DFT results

formula  symmetry  method  volume [Å³/atom]
orthorhombic Ir1 O4 Rh1  Cmmm  PET-OMat-S (machine-learned potential)  10.8